DFT results

Within r2SCAN+rVV10, LaRhSb2 (space group P4/nmm, no. 129) is found to have an enthalpy of formation of -1.0 eV atom⁻¹. Li2CaCeCl8 (space group P-1) was studied in r2SCAN+rVV10, where its electron density-of-states effective mass equals 38 m_e, its effective conduction band density of states (300 K) equals 5.8e+21 cm^-3, its energy of the next conduction band above the lowest one equals 0.13 eV, its hole effective mass equals 7.4 m_e, its density of states effective mass of holes equals 9.2 m_e and its N_V (300 K) equals 7e+20 cm^-3. La2RhZn2 (space group C2/m, no. 12) was studied in r²SCAN, where its hyperbolic bandwidth equals 0.00 eV and its interband ε_2 averaged over 800–2500 nm equals 42. Within r²SCAN, Ag7Se (space group Fm-3m, no. 225) is found to have a CIE L* of 87, a CIELAB red-green coordinate a* of 5, a b* of 9 and a CIELAB chroma C* of 10. RbKSrH4 (space group I4mm, no. 107) was studied in r2SCAN+rVV10, where its nearest-neighbour Sr–H distance equals 2.34 Å, its nearest-neighbour K–H distance equals 2.68 Å and its nearest-neighbour Rb–H distance equals 2.73 Å. Ac3AsS5Cl2 (space group Cc, no. 9) was studied in r2SCAN+rVV10, where its Bader volume averaged over Ac sites equals 23.9 Å^3, its Bader volume averaged over As sites equals 19.4 Å^3, its Bader volume averaged over S sites equals 28.9 Å^3 and its Bader volume averaged over Cl sites equals 31.2 Å^3. LaMn2Si2C (space group P4/mmm, no. 123) was studied in r²SCAN, where its d ln μ/d ln V of the magnetic moment μ equals 1.38 and its bulk modulus under hydrostatic loading equals 112 GPa. Within r²SCAN, CeRhSi2 (space group Cmcm, no. 63) is found to have a PDOS(E_F) of cerium 5d orbitals per eV per atom of Ce of 0.59, a PDOS(E_F) of cerium 4f orbitals per eV per atom of Ce of 1.99, a PDOS(E_F) of rhodium 4d orbitals per eV per atom of Rh of 0.35 and a PDOS(E_F) of silicon 3p orbitals per eV per atom of Si of 0.26.